Cs4Mg2Cd2Sb3As (Fmm2), at 0.5 GPa by r²SCAN → volume 34.7 Å³/atom
BaInO3 (Pm-3m) by r2SCAN-L → density of states within about 0.2 eV of the Fermi level 1.058 states/eV per atom
BaSrCaPbSe4 (P1) by PBEsol (remark: doubtful: it relaxed to a cell whose proportions differ from the given one's by over 8%) → mean electron mass 0.44 m_e
LaPtGeN (P4/nmm) by PET-OMat-S (machine-learned potential) → energy of formation -0.97 eV/atom
ZnRhF6 (R-3) by r²SCAN → net moment 0.12 μB/atom
CuIn3 (P3m1) by LDA (remark: doubtful: it includes the strain energy of another functional's geometry) → energy of formation 0.11 eV/atom
LaHg2Al (Fm-3m) by PET-MAD-S 1.6 (machine-learned potential) → volume 24.0 Å³/atom
hafnium triselenide (HfSe3) (Cmcm) by HSE06+D3 → volume 24.0 Å³/atom
Sr3Ta2O8 (R-3m), +1% uniaxial strain along [1-100] by MACE-MPA-0 (machine-learned potential) → volume 16.6 Å³/atom
SnReF6 (R-3) by SevenNet-l3i5 (machine-learned potential) → bulk modulus 7 GPa
HfTaNb2S8 (C2/m) by r2SCAN+D3(BJ) → density of states within about 0.4 eV of the Fermi level 0.356 states/eV per atom
ScNiO3 (Pnma), spins alternating (010) planes by PBEsol → net moment 0.00 μB/atom
Co2AuCuN (P4/mmm) by PET-OMat-S (machine-learned potential) (remark: not the ground state) → elastic Debye temperature 369.2 K
SrSb4O6Br2 (I4/mmm), -0.75% biaxial strain in the (001) plane by vdW-DF3-opt1 → energy relative to the unstrained cell 1.236 meV/atom, mean in-plane stress, positive in tension -1.401 GPa
NaSrHfNbO6 (F-43m) by r²SCAN → energy of formation -3.25 eV/atom
HfZr2S5Te (P1), P1 order with 56% unlike pairs by r2SCAN+D3(BJ) → volume 24.5 Å³/atom
Hf4ZrS9Te (P3m1) by r2SCAN+D3(BJ) → volume 23.0 Å³/atom
Al3NAs2 (P-3m1) by OFR2 → volume 14.6 Å³/atom
CdHg3STe3 (Amm2), +2% biaxial strain in the (001) plane by optPBE-vdW → energy relative to the unstrained cell 2.225 meV/atom, mean in-plane stress, positive in tension 0.522 GPa
Fe3PtNi2 (P3m1), on the lattice of Ru3PtNi2 by HSE06 → net moment 1.87 μB/atom
La3Cu4Ga4 (I-43m) by PBEsol → density of states within about 0.4 eV of the Fermi level 0.497 states/eV per atom
zirconium diselenide (ZrSe2) (R3m) by HISS → calculated band gap 0.84 eV; vs measured: ZrSe2 (P-3m1): optical gap 1.2 eV (nominal composition, actually Se-deficient, optical measurements)
CoCu2Ni2 (I4mm) by PET-OMat-S (machine-learned potential) (remark: without LO-TO splitting) → top optical phonon 278 cm-1
KNaAl2Ge2 (P4mm) by optB86b-vdW → elastic constant C44 13.72 GPa, Poisson's ratio (Hill average) 0.342